Calculated properties

When the reaction AlH(CH3)2* → Al(CH3)2* + H* on Al-terminated θ-CuAl2(001) precovered with 2.2 acac per nm² (1.83 nm² cell, acac: acetylacetonate) is calculated with r²SCAN+rVV10//rev-vdW-DF2 (remark: the same calculation in rev-vdW-DF2 missed its lab check on clean surfaces' barriers; the surface itself rearranges; the layer rearranges into a lower form than its reference; the layer has a lower arrangement that the search missed; counts from the reactant's rearranged layer), the energy barrier for the surface reaction from the adsorbed initial state is 0.45 eV.
When gaseous GeBr4 (name: germanium tetrabromide) is calculated with r²SCAN-D4//ωB97X-D3(BJ) (remark: not checked against measurements), the adiabatic ionisation potential (AIP) is 10.08 eV, the EA_vert is 1.43 eV, the adiabatic electron affinity is 2.42 eV and the anion VDE is 3.42 eV.
We ran r2SCAN on Zn-Ti co-doped wurtzite GaN with 16.7% Zn and 16.7% Ti on the cation sites (film orientation (0001), 0% biaxial strain, Ga32Zn8Ti8N48 simulation cell, one quasi-random structure) (remark: not checked against measurements) and found that its stiffened longitudinal acoustic velocity along c is 7.57 km/s.
We ran PBEsol + Kubo-Greenwood on anti-site disordering in Ru2Si (#62) (chemical long-range order 0.74 on a scale from 0 for random to 1 for ordered, stationary atoms, mean over directions) (remark: not checked against measurements) and found that its ρ_res is 175 uOhm cm.
When an O atom (of a hydroxyl; neighbours Zn at 2.07 Å (which has 4 O), Zn at 2.13 Å (4 O), Zn at 2.24 Å (4 O); H at 0.988 Å; 0.99 Å from the defect) at interstitial H (charge -1; as a hydroxyl; nearest metals Zn at 2.2 Å, Zn at 2.4 Å, Zn at 2.4 Å, Zn at 2.4 Å and Zn at 2.4 Å) in amorphous InZnO_x (In/Zn = 1/3) is calculated with r2SCAN (remark: such values missed their lab check; a learned potential made the glass; it may ionize in a larger cell; metals trap two of the electrons, and in HSE06 such forms are almost never as stable as charge +1), the ¹⁷O NMR quadrupolar coupling parameter C_Q is -5.16 MHz and the EFG tensor asymmetry is 0.50.
We ran HSE06 on r²SCAN geometries on an O atom (bonded to 2 Ga and 1 Zn at 1.83 to 2.02 Å) in amorphous In-Ga-Zn oxide (In:Ga:Zn = 2:2:1) (defect-free, quenched sample 1) (remark: such values missed their lab check; a learned potential made the glass) and found that its ¹⁷O NMR quadrupolar coupling parameter C_Q is 4.75 MHz.
When the (In_{Ga}–v_{N}) defect complex in wurtzite gallium nitride (μ_tot(q = +3) = 0 μB, μ_tot(q = +2) = 1 μB) is calculated with r2SCAN (remark: one charge would lose its carrier to a band; such values missed their lab check), the effective mode energy in charge state +3, one-dimensional +3/+2 configuration coordinate is 15 meV, the energy released on relaxing charge state +2 from the equilibrium geometry of charge state +3 to its own is 0.80 eV, the Huang-Rhys parameter for charge state +2, from the relaxed geometry of charge state +3 is 40, the effective mode energy in charge state +2, one-dimensional +3/+2 configuration coordinate is 17 meV and the full width at half maximum of the emission band at 0 K for electron capture at charge +3 is 0.37 eV.
We ran optB88-vdW//rev-vdW-DF2 on RuCl4(a) + H(a) → RuCl3(a) + HCl(a) on CsCl-type RuSi(110) (Ru/Si-terminated) (remark: the same calculation in rev-vdW-DF2 missed its lab check; only an estimate, as no saddle converged) and found that its transition-state energy relative to the separately adsorbed reactants is 1.04 eV.